Simulation summary

Nb2FeCo2 in No. 71 by r2SCAN (remark: doubtful: it includes the strain energy of another functional's geometry) -> formation energy 0.05 eV/atom
SrPd2Sn2 in P4/nmm by optB86b-vdW (remark: doubtful: it includes the strain energy of another functional's geometry) -> formation energy -0.74 eV/atom
C8H6S2 in No. 14 by rVV10 -> formation energy -0.02 eV/atom
BaMgTe2 in No. 123 by r2SCAN -> formation energy -1.29 eV/atom
Al5GaPBi2Sb3 in No. 8 by r2SCAN -> formation energy -0.20 eV/atom
In3GaAs2Sb2 in No. 38 by revTPSS (remark: doubtful: it includes the strain energy of another functional's geometry) -> formation energy -0.09 eV/atom
Cs2PbF2Br4 in No. 12 by PBEsol -> formation energy -1.65 eV/atom
LiGa2PSe2 in I-4m2 by LDA -> formation energy -0.71 eV/atom
Cu8GaGe2 in Immm by PET-OMat-S (machine-learned potential) -> formation energy 0.00 eV/atom
Hf4NbC5 in No. 87 by HSE06 -> formation energy -1.00 eV/atom
Zr6CuTe2 in No. 189 by HSE06 -> formation energy -0.61 eV/atom
Nd2InNO3 in No. 107 by MACE-MPA-0 (machine-learned potential) -> formation energy -2.17 eV/atom
Ba6Zn2CdIn3 in No. 71 by r2SCAN -> formation energy -0.38 eV/atom
IrZrTe4 in No. 10 by HSE06 (remark: doubtful: it includes the strain energy of another functional's geometry) -> formation energy -0.64 eV/atom
Fe2Rh3Ge in No. 164 by PBEsol -> formation energy -0.21 eV/atom
C5H4N2Se2 in No. 11 by PBEsol+D3(BJ) (remark: doubtful: it includes the strain energy of another functional's geometry) -> formation energy 0.14 eV/atom
Sr4Ir4Ga2SiGe in No. 107 by HSE06 -> formation energy -0.68 eV/atom
Sc6Sn2As in No. 189 by PET-MAD-S 1.6 (machine-learned potential) -> formation energy -0.78 eV/atom
Be6CdHgTe8 in No. 216 by HSE06 -> formation energy -0.41 eV/atom
LiZrPd2 in No. 194 by LDA -> formation energy -0.62 eV/atom
Rh3MnAs4 in No. 6 by HSE06 -> formation energy -0.58 eV/atom
MgMn4SeTe4 in No. 160 by PET-OMat-S+D3(BJ) (machine-learned potential) -> formation energy -0.24 eV/atom
Mn2SnAl in P4/mmm by MACE-MPA-0 (machine-learned potential) -> formation energy 0.00 eV/atom
LaAuAg in I4mm by HSE06 (remark: doubtful: it includes the strain energy of another functional's geometry) -> formation energy -0.52 eV/atom